Simulation summary

## CuGePZr in P4/nmm, wavelength: 633, thickness: 10
DFT (r2SCAN) results
chroma C*: 2
share of sunlight that a flat surface absorbs: 47 %
transmittance of daylight through a film 10 nm thick: 23 %
width of the hyperbolic range of photon energy: 0.00 eV
contrast of the reflectance between polarisations at 633 nm: 3 points

## barium beryllium nitride BaBe2N2 in I4/mcm, temperature: 300
Boltzmann equation in PBEsol results
mean lattice thermal conductivity at 300 K by the Boltzmann equation in PBEsol: 11.67 W/(m K)